First-principles data

We ran DFT-r2SCAN on the (110) surface plane of Zr-Cr-Zn compound Zr2CrZn (space group P4/mmm) (9.2 Å film) and found that its DOS near EF (about ±0.2 eV) is 0.715 states/eV per atom, its spin polarization P close to the Fermi level is -48.84 % and its largest on-site spin moment is 3.386 Bohr magnetons.

When the (10-10) surface plane of Hf-Ir-Rh-Al compound Hf3Ir2RhAl3 (space group P-62m) (6.2 Å film) is calculated with MS-PBEl, the DOS near EF (about ±0.2 eV) is 0.797 states/eV per atom.

When Au(0001) surface (space group R-3m) (7.1 Å film) is calculated with r²SCAN+SOC, the DOS near EF (about ±0.2 eV) is 0.319 states/eV per atom.

We ran TM on the (001) surface plane of Ru-Au-Ga compound Ru5AuGa6 (space group Immm) (12.7 Å film) and found that its DOS near EF (about ±0.2 eV) is 0.694 states/eV per atom.

When the Nb-Ru-Ni-Al compound NbRu3Ni2Al4 (space group Amm2) is calculated with DFT-PBEsol, the DOS near EF (about ±0.2 eV) is 0.524 states/eV per atom, the polycrystalline shear modulus in the Voigt-Reuss-Hill approximation is 97.31 GPa, the Hill Young's modulus EH is 252.4 GPa, the Poisson's ratio (Voigt–Reuss–Hill average) is 0.297, the speed of sound (longitudinal, polycrystalline) is 6.562 km s⁻¹ and the shear sound speed (polycrystalline) is 3.526 km s⁻¹.

When the (010) surface plane of In-Sn compound In2Sn5 (space group Immm) (11.2 Å film) is calculated with HSE12 (remark: doubtful), the DOS near EF (about ±0.2 eV) is 0.375 states/eV per atom.

When the (110) surface plane of W-Ru-Al compound WRu2Al (space group P4/mmm) (8.4 Å film) is calculated with vdW-DF2, the DOS near EF (about ±0.2 eV) is 0.800 states/eV per atom.

When the (100) surface plane of Ba-Ir-Pd-In compound BaIrPdIn2 (space group P4/nmm) (4.7 Å film) is calculated with DFT (LDA) (remark: doubtful), the DOS near EF (about ±0.2 eV) is 0.526 states/eV per atom.